Computed values

Crystal; System; Theory; Remark; Result
amorphous In2O3; "In atom (bonded to 5 O; to 6 O without the defect; 3.91 Å from the defect) at interstitial H (charge -1; as a hydroxyl; nearest metals In at 2.6 Å, In at 2.7 Å, In at 2.8 Å, In at 2.9 Å and In at 2.9 Å)"; r²SCAN; "not checked against measurements; a learned potential made the glass; it may ionize in a larger cell; metals trap two of the electrons, and in HSE06 such forms are almost never as stable as charge +1; includes a lasting rearrangement of the glass; without the cell's charged background, about 0.2 eV higher per unit of positive charge; with the core hole its sign may differ"; "initial-state indium 1s core-electron binding energy minus its mean value in the film without defects 0.07 eV; In 1s binding energy shift in the initial-state approximation, relative to the same atom without the defect 0.00 eV"
amorphous In-Ga-Zn oxide (In:Ga:Zn = 4:1:1); "In atom (with a share of the trapped electrons; neighbours O at 2.10, 2.17, 2.24 and 2.29 Å; nearest metal In at 2.92 Å; 1.67 Å from the defect) at an O vacancy holding one H (charge -1; as H on metal; the missing O was bonded to 3 In and 1 Ga; nearest metals In at 1.6 Å, In at 1.7 Å, In at 2.5 Å, In at 3.3 Å and In at 3.4 Å)"; r²SCAN; "not checked against measurements; a learned potential made the glass; it may ionize in a larger cell; metals trap two of the electrons, and in HSE06 such forms are almost never as stable as charge +1; without the cell's charged background, about 0.2 eV higher per unit of positive charge; with the core hole its sign may differ"; "initial-state indium 1s core-electron binding energy minus its mean value in the film without defects 0.08 eV; In 1s binding energy shift in the initial-state approximation, relative to the same atom without the defect 0.31 eV"
a-InGaZnO (In:Ga:Zn = 10:1:1); "In atom (bonded to 5 O; 2.42 Å from the defect) at an O vacancy (charge +2; the missing O was bonded to 4 In; nearest metals In at 2.3 Å, In at 2.4 Å, In at 2.4 Å, In at 2.8 Å and In at 3.4 Å)"; r²SCAN; "not checked against measurements; a learned potential made the glass; without the cell's charged background, about 0.2 eV higher per unit of positive charge; with the core hole its sign may differ"; "initial-state indium 1s core-electron binding energy minus its mean value in the film without defects 0.42 eV; In 1s binding energy shift in the initial-state approximation, relative to the same atom without the defect 0.33 eV"
a-InGaZnO (In:Ga:Zn = 4:2:3); "In atom (bonded to 6 O; 3.38 Å from the defect) at an O vacancy holding two H (charge +2; as one H on metal and a hydroxyl; the missing O was bonded to 1 In, 1 Ga and 2 Zn; nearest metals Ga at 1.8 Å, Zn at 2.1 Å, In at 2.5 Å, Zn at 2.9 Å and Zn at 3.5 Å)"; r²SCAN; "not checked against measurements; a learned potential made the glass; without the cell's charged background, about 0.2 eV higher per unit of positive charge; with the core hole its sign may differ"; "initial-state indium 1s core-electron binding energy minus its mean value in the film without defects -0.21 eV; In 1s binding energy shift in the initial-state approximation, relative to the same atom without the defect 0.07 eV"
a-InZnO (In:Zn = 1:5); "In atom (bonded to 5 O; 3.93 Å from the defect) at an O vacancy holding one H (charge -1; as H on metal; the missing O was bonded to 1 In and 3 Zn; nearest metals Zn at 1.8 Å, Zn at 2.2 Å, In at 2.3 Å, Zn at 2.5 Å and Zn at 3.1 Å)"; r²SCAN; "not checked against measurements; a learned potential made the glass; it may ionize in a larger cell; metals trap two of the electrons, and in HSE06 such forms are almost never as stable as charge +1; without the cell's charged background, about 0.2 eV higher per unit of positive charge; with the core hole its sign may differ"; "initial-state indium 1s core-electron binding energy minus its mean value in the film without defects 0.37 eV; In 1s binding energy shift in the initial-state approximation, relative to the same atom without the defect -0.21 eV"
a-InGaO (In:Ga = 1:1); "In atom (bonded to 5 O; 3.55 Å from the defect) at interstitial H (charge -1; as H on metal; nearest metals Ga at 1.8 Å, In at 2.0 Å, In at 2.7 Å, In at 3.1 Å and In at 3.4 Å)"; r²SCAN; "not checked against measurements; a learned potential made the glass; usually not the lowest form at this charge; includes a lasting rearrangement of the glass; without the cell's charged background, about 0.2 eV higher per unit of positive charge; with the core hole its sign may differ"; "initial-state indium 1s core-electron binding energy minus its mean value in the film without defects -0.08 eV; In 1s binding energy shift in the initial-state approximation, relative to the same atom without the defect 0.11 eV"
a-InGaZnO (In:Ga:Zn = 3:1:2); "In atom (bonded to 5 O; 2.74 Å from the defect) at interstitial H (charge -1; as a hydroxyl; nearest metals Ga at 2.3 Å, In at 2.7 Å, In at 2.7 Å, Zn at 3.1 Å and In at 3.2 Å)"; r²SCAN; "not checked against measurements; a learned potential made the glass; metals trap two of the electrons, and in HSE06 such forms are almost never as stable as charge +1; includes a lasting rearrangement of the glass; without the cell's charged background, about 0.2 eV higher per unit of positive charge; with the core hole its sign may differ"; "initial-state indium 1s core-electron binding energy minus its mean value in the film without defects -0.16 eV; In 1s binding energy shift in the initial-state approximation, relative to the same atom without the defect -0.15 eV"
amorphous InGaZnO4 (cooled at 3 K/ps); "In atom (bonded to 6 O; 3.77 Å from the defect) at interstitial H (charge +1; as a hydroxyl; nearest metals Zn at 2.4 Å, In at 2.6 Å, In at 2.7 Å, Zn at 2.9 Å and Zn at 3.0 Å)"; r²SCAN; "not checked against measurements; a learned potential made the glass; without the cell's charged background, about 0.2 eV higher per unit of positive charge; with the core hole its sign may differ"; "initial-state indium 1s core-electron binding energy minus its mean value in the film without defects 0.45 eV; In 1s binding energy shift in the initial-state approximation, relative to the same atom without the defect 0.08 eV"
a-InGaZnO (In:Ga:Zn = 1:2:1); "In atom (bonded to 5 O; 2.64 Å from the defect) at interstitial H (charge -1; as a hydroxyl; nearest metals Ga at 2.3 Å, Zn at 2.3 Å, In at 2.6 Å, Ga at 2.8 Å and Ga at 3.0 Å)"; r²SCAN; "not checked against measurements; a learned potential made the glass; it may ionize in a larger cell; metals trap two of the electrons, and in HSE06 such forms are almost never as stable as charge +1; without the cell's charged background, about 0.2 eV higher per unit of positive charge; with the core hole its sign may differ"; "initial-state indium 1s core-electron binding energy minus its mean value in the film without defects 0.36 eV; In 1s binding energy shift in the initial-state approximation, relative to the same atom without the defect 0.25 eV"
a-InGaZnO (In:Ga:Zn = 1:3:2); "In atom (bonded to 5 O; 3.95 Å from the defect) at interstitial H (charge +1; as a hydroxyl; nearest metals Zn at 2.5 Å, In at 2.7 Å, Zn at 2.8 Å, Ga at 3.0 Å and Zn at 3.0 Å)"; r²SCAN; "not checked against measurements; a learned potential made the glass; without the cell's charged background, about 0.2 eV higher per unit of positive charge; with the core hole its sign may differ"; "initial-state indium 1s core-electron binding energy minus its mean value in the film without defects 0.42 eV; In 1s binding energy shift in the initial-state approximation, relative to the same atom without the defect 0.01 eV"
a-InGaO (In:Ga = 3:1); "In atom (bonded to 6 O; 2.76 Å from the defect) at an O vacancy holding two H (charge 0; as two H on metals; the missing O was bonded to 3 In; nearest metals In at 1.9 Å, In at 2.1 Å, In at 2.1 Å, In at 3.7 Å and In at 3.7 Å)"; r²SCAN; "not checked against measurements; a learned potential made the glass; with the core hole its sign may differ"; "initial-state indium 1s core-electron binding energy minus its mean value in the film without defects 0.09 eV; In 1s binding energy shift in the initial-state approximation, relative to the same atom without the defect 0.11 eV"
amorphous In-Zn oxide (In:Zn = 1:1); "In atom (bonded to 6 O; 2.74 Å from the defect) at an O vacancy holding two H (charge +2; as one H on metal and a hydroxyl; the missing O was bonded to 4 In; nearest metals In at 2.0 Å, In at 2.1 Å, In at 2.4 Å, In at 2.6 Å and In at 3.5 Å)"; r²SCAN; "not checked against measurements; a learned potential made the glass; without the cell's charged background, about 0.2 eV higher per unit of positive charge; with the core hole its sign may differ"; "initial-state indium 1s core-electron binding energy minus its mean value in the film without defects 0.11 eV; In 1s binding energy shift in the initial-state approximation, relative to the same atom without the defect 0.15 eV"
a-InGaZnO (In:Ga:Zn = 5:1:3); "In atom (bonded to 6 O; 2.68 Å from the defect) at interstitial H (charge +1; as a hydroxyl; nearest metals In at 2.5 Å, In at 2.7 Å, Zn at 2.8 Å, In at 2.9 Å and In at 3.0 Å)"; r²SCAN; "not checked against measurements; a learned potential made the glass; without the cell's charged background, about 0.2 eV higher per unit of positive charge; with the core hole its sign may differ"; "initial-state indium 1s core-electron binding energy minus its mean value in the film without defects 0.49 eV; In 1s binding energy shift in the initial-state approximation, relative to the same atom without the defect 0.15 eV"
amorphous In-Ga-Zn oxide (In:Ga:Zn = 2:1:1); "In atom (bonded to 5 O and 1 H; to 5 O without the defect; 1.88 Å from the defect) at interstitial H (charge -1; as H on metal; nearest metals In at 1.8 Å, In at 1.9 Å, Ga at 2.8 Å, In at 3.4 Å and Ga at 3.5 Å)"; r²SCAN; "not checked against measurements; a learned potential made the glass; usually not the lowest form at this charge; without the cell's charged background, about 0.2 eV higher per unit of positive charge; with the core hole its sign may differ"; "initial-state indium 1s core-electron binding energy minus its mean value in the film without defects -0.73 eV; In 1s binding energy shift in the initial-state approximation, relative to the same atom without the defect -0.09 eV"
a-InZnO (In:Zn = 1:3); "In atom (bonded to 5 O; 3.84 Å from the defect) at an O vacancy (charge 0; the missing O was bonded to 2 In and 2 Zn; nearest metals In at 1.7 Å, Zn at 2.3 Å, In at 2.5 Å, Zn at 2.6 Å and Zn at 3.1 Å)"; r²SCAN; "not checked against measurements; a learned potential made the glass; it may ionize in a larger cell; includes a lasting rearrangement of the glass; with the core hole its sign may differ"; "initial-state indium 1s core-electron binding energy minus its mean value in the film without defects -0.10 eV; In 1s binding energy shift in the initial-state approximation, relative to the same atom without the defect -0.20 eV"
a-InGaZnO (In:Ga:Zn = 2:2:1); "In atom (bonded to 5 O and 1 H; to 6 O without the defect; 2.06 Å from the defect) at interstitial H (charge -1; as H on metal; nearest metals In at 1.8 Å, In at 2.1 Å, Ga at 3.3 Å, Zn at 3.4 Å and In at 3.6 Å)"; r²SCAN; "not checked against measurements; a learned potential made the glass; usually not the lowest form at this charge; without the cell's charged background, about 0.2 eV higher per unit of positive charge; with the core hole its sign may differ"; "initial-state indium 1s core-electron binding energy minus its mean value in the film without defects -0.08 eV; In 1s binding energy shift in the initial-state approximation, relative to the same atom without the defect -0.09 eV"
a-InGaZnO (In:Ga:Zn = 1:1:4); "In atom (neighbours O at 2.02, 2.12, 2.14, 2.17 and 2.26 Å; nearest metal Zn at 3.02 Å), defect-free, quenched sample 2"; r²SCAN; "not checked against measurements; a learned potential made the glass"; initial-state indium 1s core-electron binding energy minus its mean value in the film without defects -0.24 eV
a-InGaO (In:Ga = 2:1); "In atom (neighbours O at 2.10, 2.14, 2.17, 2.19, 2.22 and 2.46 Å; nearest metal In at 3.15 Å; 2.83 Å from the defect) at interstitial H (charge +1; as a hydroxyl; nearest metals Ga at 2.5 Å, Ga at 2.6 Å, In at 2.7 Å, In at 2.8 Å and In at 2.9 Å)"; r²SCAN; "not checked against measurements; a learned potential made the glass; without the cell's charged background, about 0.2 eV higher per unit of positive charge; with the core hole its sign may differ"; "initial-state indium 1s core-electron binding energy minus its mean value in the film without defects 0.35 eV; In 1s binding energy shift in the initial-state approximation, relative to the same atom without the defect 0.33 eV"
amorphous In-Ga-Zn oxide (In:Ga:Zn = 2:3:1); "In atom (bonded to 6 O; to 5 O without the defect; 3.51 Å from the defect) at an O vacancy holding two H (charge +2; as one H on metal and a hydroxyl; the missing O was bonded to 2 In, 1 Ga and 1 Zn; nearest metals Ga at 1.8 Å, In at 2.2 Å, Zn at 2.5 Å, In at 2.5 Å and In at 3.6 Å)"; r²SCAN; "not checked against measurements; a learned potential made the glass; without the cell's charged background, about 0.2 eV higher per unit of positive charge; with the core hole its sign may differ"; "initial-state indium 1s core-electron binding energy minus its mean value in the film without defects 0.07 eV; In 1s binding energy shift in the initial-state approximation, relative to the same atom without the defect 0.10 eV"
a-InGaZnO (In:Ga:Zn = 3:1:1); "In atom (bonded to 6 O; to 7 O without the defect; 3.85 Å from the defect) at an O vacancy (charge +2; the missing O was bonded to 2 In and 1 Ga; nearest metals Ga at 1.9 Å, In at 2.2 Å, In at 2.2 Å, In at 3.4 Å and In at 3.8 Å)"; r²SCAN; "not checked against measurements; a learned potential made the glass; includes a lasting rearrangement of the glass; without the cell's charged background, about 0.2 eV higher per unit of positive charge; with the core hole its sign may differ"; "initial-state indium 1s core-electron binding energy minus its mean value in the film without defects 0.46 eV; In 1s binding energy shift in the initial-state approximation, relative to the same atom without the defect 0.10 eV"
a-InZnO (In:Zn = 2:1); "In atom (bonded to 4 O and 1 H; to 5 O without the defect; 1.96 Å from the defect) at interstitial H (charge -1; as H on metal; nearest metals Zn at 1.7 Å, In at 2.0 Å, Zn at 2.7 Å, In at 2.8 Å and In at 3.2 Å)"; r²SCAN; "not checked against measurements; a learned potential made the glass; usually not the lowest form at this charge; without the cell's charged background, about 0.2 eV higher per unit of positive charge; with the core hole its sign may differ"; "initial-state indium 1s core-electron binding energy minus its mean value in the film without defects 0.27 eV; In 1s binding energy shift in the initial-state approximation, relative to the same atom without the defect -0.03 eV"
amorphous In-Zn oxide (In:Zn = 5:1); "In atom (neighbours O at 2.11, 2.14, 2.17, 2.17 and 2.30 Å; nearest metal Zn at 3.00 Å; 2.15 Å from the defect) at an O vacancy (charge +2; the missing O was bonded to 4 In; nearest metals In at 2.1 Å, In at 2.2 Å, In at 2.4 Å, In at 2.8 Å and In at 3.6 Å)"; r²SCAN; "not checked against measurements; a learned potential made the glass; without the cell's charged background, about 0.2 eV higher per unit of positive charge; with the core hole its sign may differ"; "initial-state indium 1s core-electron binding energy minus its mean value in the film without defects 0.70 eV; In 1s binding energy shift in the initial-state approximation, relative to the same atom without the defect 0.34 eV"
a-InZnO (In:Zn = 1:2); "In atom (bonded to 6 O; 3.69 Å from the defect) at an O vacancy holding one H (charge -1; as H on metal; the missing O was bonded to 2 In and 2 Zn; nearest metals Zn at 1.9 Å, Zn at 2.0 Å, In at 2.2 Å, In at 2.4 Å and Zn at 3.3 Å)"; r²SCAN; "not checked against measurements; a learned potential made the glass; it may ionize in a larger cell; metals trap two of the electrons, and in HSE06 such forms are almost never as stable as charge +1; without the cell's charged background, about 0.2 eV higher per unit of positive charge; with the core hole its sign may differ"; "initial-state indium 1s core-electron binding energy minus its mean value in the film without defects 0.06 eV; In 1s binding energy shift in the initial-state approximation, relative to the same atom without the defect 0.12 eV"